Calculated properties

At the PET-MAD-S 1.6 (machine-learned potential) level, the neutral aluminum self-interstitial in GaAlSbAs (R3m, #160) (28-atom supercell, referenced to the pure elements) shows a defect formation energy of 1.88 eV.

According to DFT-r2SCAN, a neutral vacancy on the cobalt sublattice in FeCoSi4 (R-3m, #166) (24-atom supercell, referenced to the pure elements) (remark: doubtful: it includes the strain energy of another functional's geometry) has a defect formation energy of 2.00 eV.